DFT results

Compound; Case; Method; Remark; Result
(101)-oriented alpha-cristobalite SiO2 with 4.9 Q3 Si-OH surface sites per nm²; "band of the rock of CH3 bonded to C (the higher in wavenumber of 2 such; one mode per cell) at the reacting site after the step O-H* + Hf(MeCp)2Me(OMe) → O-Hf(MeCp)Me(OMe)* + MeCpH, 1.6 nm² cell"; PBEsol; "not checked against measurements; the product may have lower forms; rough, from few k-points"; infrared intensity (per cell, summed over both in-plane directions) 0.7 km/mol
β-Si3N4(0001) (NH2: 6.0 nm⁻², NH: 6.0 nm⁻²); "band of the wag of NH2 bonded to N (one mode per cell) at the reacting site after the step N-MoF5* + N2H4 → N-MoF4(NHNH2)* + HF (earlier: MoF6 binds at N-H and loses F as HF; one surface proton had also moved), 1.5 nm² cell"; PBEsol; "not checked against measurements; the product may have lower forms"; infrared intensity (per cell, field normal to the surface) 91 km/mol